## amorphous gallium zinc oxide with an atomic Ga:Zn ratio of 5:1, O atom (bonded to 2 Ga and 1 Zn at 1.83 to 2.04 Å), undefected host, quenched structure no. 6
r2SCAN with semicore states results
remark: such values missed their lab check; a learned potential made the glass
C_Q(¹⁷O): 5.79 MHz

## amorphous indium zinc oxide with an atomic In:Zn ratio of 2:1, O atom (bonded to 4 In at 2.08 to 2.33 Å), undefected host, quenched structure no. 4
LAK on r2SCAN geometries results
remark: such values missed their lab check; a learned potential made the glass
C_Q(¹⁷O): 1.65 MHz